interstitial H in non-crystalline In-Zn oxide of metal ratio In:Zn = 5:1, mean over sites / HSE06 + transition-state theory with r²SCAN prefactors (remark: a learned potential made the glass; not checked against measurements; in r2SCAN it would probably ionise first at most sites; a larger cell would probably lower r2SCAN's barrier at some sites) / log10(k/s⁻¹) of the lowest-barrier metal-to-metal H hop at 100 °C, q = -1: 1.5
Cl_i in a-In-Ga-Zn-O (In:Ga:Zn = 3:1:1), mean over sites / r²SCAN + transition-state theory (remark: a learned potential made the glass; not checked against measurements; a lower hop is often missed; one hop doesn't show how mobile it is) / log10 of the Cl jump frequency per second via the lowest-barrier path, q = -1, at 100 °C: -1.6 / log10 of the Cl jump frequency per second via the lowest-barrier path, q = -1, at 250 °C: 2.5 / log10 of the Cl jump frequency per second via the lowest-barrier path, q = -1, at 400 °C: 4.8
interstitial H in non-crystalline In-Sc oxide of metal ratio In:Sc = 5:1, mean over sites / HSE06 (relaxed in HSE06) + transition-state theory with r²SCAN prefactors (remark: a learned potential made the glass; not checked against measurements; only 4 of 12 sites gave a value; in r2SCAN it would probably ionise first at most sites) / lg(k/s⁻¹) at 100 °C of the lowest-barrier reaction turning metal-bound H into hydroxyl, q = -1: 0.3 / lg(k/s⁻¹) at 250 °C of the lowest-barrier reaction turning metal-bound H into hydroxyl, q = -1: 4.0 / lg(k/s⁻¹) at 400 °C of the lowest-barrier reaction turning metal-bound H into hydroxyl, q = -1: 6.1
an O vacancy holding one H in amorphous In-Sn oxide (In:Sn = 1:1), mean over sites / HISS + transition-state theory with r²SCAN prefactors (remark: a learned potential made the glass; not checked against measurements) / lg(k/s⁻¹) at 100 °C of the lowest-barrier reaction turning metal-bound H into hydroxyl, q = +1: 0.2 / lg(k/s⁻¹) at 250 °C of the lowest-barrier reaction turning metal-bound H into hydroxyl, q = +1: 3.9 / lg(k/s⁻¹) at 400 °C of the lowest-barrier reaction turning metal-bound H into hydroxyl, q = +1: 6.0
N2 as a molecular interstitial in an amorphous InGaZnO4 model obtained by cooling at 270 K ps⁻¹, mean over sites beside voids / HISS + transition-state theory with r²SCAN prefactors (remark: a learned potential made the glass; not checked against measurements; a lower hop is often missed; one hop doesn't show how mobile it is) / log10(Γ/s⁻¹) for N2 site-to-site hopping via the lowest barrier, q = 0, T = 100 °C: -14.8 / log10(Γ/s⁻¹) for N2 site-to-site hopping via the lowest barrier, q = 0, T = 250 °C: -7.1 / log10(Γ/s⁻¹) for N2 site-to-site hopping via the lowest barrier, q = 0, T = 400 °C: -2.8
an O vacancy holding one H in amorphous In-Ge oxide (In:Ge = 5:1), mean over sites / HSE06 + transition-state theory with r²SCAN prefactors (remark: a learned potential made the glass; not checked against measurements; in r2SCAN it would probably ionise first at some sites) / log10(k/s⁻¹) of the lowest-barrier metal-to-metal H hop at 100 °C, q = +1: -6.5 / log10(k/s⁻¹) of the lowest-barrier metal-to-metal H hop at 250 °C, q = +1: -1.0 / log10(k/s⁻¹) of the lowest-barrier metal-to-metal H hop at 400 °C, q = +1: 2.0
V_O in a-Sn-Zn-O (Sn:Zn = 1:2), mean over sites / HISS + transition-state theory with r²SCAN prefactors (remark: a learned potential made the glass; not checked against measurements) / order of magnitude (log10) of the per-second rate of the vacancy's lowest-barrier move at 100 °C, charge state +2: 5.0 / order of magnitude (log10) of the per-second rate of the vacancy's lowest-barrier move at 250 °C, charge state +2: 7.3 / order of magnitude (log10) of the per-second rate of the vacancy's lowest-barrier move at 400 °C, charge state +2: 8.5
interstitial F in non-crystalline In2O3, mean over sites / HSE06 (relaxed in HSE06) + transition-state theory with r²SCAN prefactors (remark: a learned potential made the glass; not checked against measurements; a lower hop is often missed; one hop doesn't show how mobile it is) / log10 of the F jump frequency per second via the lowest-barrier path, q = -1, at 100 °C: -0.4 / log10 of the F jump frequency per second via the lowest-barrier path, q = -1, at 250 °C: 3.3 / log10 of the F jump frequency per second via the lowest-barrier path, q = -1, at 400 °C: 5.4
interstitial O in non-crystalline In-Zn oxide of metal ratio In:Zn = 1:1, mean over sites / HISS + transition-state theory with r²SCAN prefactors (remark: a learned potential made the glass; not checked against measurements; it may sooner change its charge at most sites; a lower hop is often missed) / log10 Γ for the lowest-barrier hop of the O–O bond onto a different pair of O, Γ in s⁻¹, q = 0, 100 °C: -12.2 / log10 Γ for the lowest-barrier hop of the O–O bond onto a different pair of O, Γ in s⁻¹, q = 0, 250 °C: -5.0 / log10 Γ for the lowest-barrier hop of the O–O bond onto a different pair of O, Γ in s⁻¹, q = 0, 400 °C: -0.9
interstitial F in non-crystalline In-Ga oxide of metal ratio In:Ga = 1:1, mean over sites / HSE06 (relaxed in HSE06) + transition-state theory with r²SCAN prefactors (remark: a learned potential made the glass; not checked against measurements; a lower hop is often missed; one hop doesn't show how mobile it is) / log10 of the F jump frequency per second via the lowest-barrier path, q = -1, at 100 °C: -0.8 / log10 of the F jump frequency per second via the lowest-barrier path, q = -1, at 250 °C: 3.1 / log10 of the F jump frequency per second via the lowest-barrier path, q = -1, at 400 °C: 5.3
interstitial H in non-crystalline In-W oxide of metal ratio In:W = 14:1, mean over sites / HSE06 (relaxed in HSE06) + transition-state theory with r²SCAN prefactors (remark: a learned potential made the glass; not checked against measurements) / lg(k/s⁻¹) of the lowest-barrier H⁺ hop to a different O at 100 °C, charge state +1: 5.8 / lg(k/s⁻¹) of the lowest-barrier H⁺ hop to a different O at 250 °C, charge state +1: 7.8 / lg(k/s⁻¹) of the lowest-barrier H⁺ hop to a different O at 400 °C, charge state +1: 9.0
an interstitial N2 molecule in amorphous In-Ga oxide (In:Ga = 1:5), mean over sites beside voids / r²SCAN + transition-state theory (remark: a learned potential made the glass; not checked against measurements; a lower hop is often missed; one hop doesn't show how mobile it is) / log10(Γ/s⁻¹) for N2 site-to-site hopping via the lowest barrier, q = 0, T = 100 °C: -14.5 / log10(Γ/s⁻¹) for N2 site-to-site hopping via the lowest barrier, q = 0, T = 250 °C: -6.8 / log10(Γ/s⁻¹) for N2 site-to-site hopping via the lowest barrier, q = 0, T = 400 °C: -2.6
H_i in a-In-Si-Zn-O (In:Si:Zn = 3:1:2), mean over sites / DD-PBE0 + transition-state theory with r²SCAN prefactors (remark: a learned potential made the glass; not checked against measurements; in r2SCAN it would probably ionise first at some sites) / log10(k/s⁻¹) of the lowest-barrier metal-to-metal H hop at 100 °C, q = -1: 1.7 / log10(k/s⁻¹) of the lowest-barrier metal-to-metal H hop at 250 °C, q = -1: 5.0 / log10(k/s⁻¹) of the lowest-barrier metal-to-metal H hop at 400 °C, q = -1: 6.8
interstitial F in non-crystalline In-Zn oxide of metal ratio In:Zn = 1:2, mean over sites / DD-PBE0 + transition-state theory with r²SCAN prefactors (remark: a learned potential made the glass; not checked against measurements; a lower hop is often missed; one hop doesn't show how mobile it is) / log10 of the F jump frequency per second via the lowest-barrier path, q = -1, at 100 °C: -0.3 / log10 of the F jump frequency per second via the lowest-barrier path, q = -1, at 250 °C: 3.5 / log10 of the F jump frequency per second via the lowest-barrier path, q = -1, at 400 °C: 5.6
O_i in a-In-Ga-Zn-O (In:Ga:Zn = 4:2:3), mean over sites / DD-PBE0 + transition-state theory with r²SCAN prefactors (remark: a learned potential made the glass; not checked against measurements; it may sooner change its charge at some sites; a lower hop is often missed) / log₁₀(k/s⁻¹) for the lowest-barrier hop of the excess oxide ion, q = -2, 100 °C: 4.4 / log₁₀(k/s⁻¹) for the lowest-barrier hop of the excess oxide ion, q = -2, 250 °C: 6.8 / log₁₀(k/s⁻¹) for the lowest-barrier hop of the excess oxide ion, q = -2, 400 °C: 8.2
an O vacancy in amorphous In-Si oxide (In:Si = 5:1), mean over sites / DD-PBE0 + transition-state theory with r²SCAN prefactors (remark: a learned potential made the glass; not checked against measurements) / order of magnitude (log10) of the per-second rate of the vacancy's lowest-barrier move at 100 °C, charge state +2: 3.4 / order of magnitude (log10) of the per-second rate of the vacancy's lowest-barrier move at 250 °C, charge state +2: 6.2 / order of magnitude (log10) of the per-second rate of the vacancy's lowest-barrier move at 400 °C, charge state +2: 7.8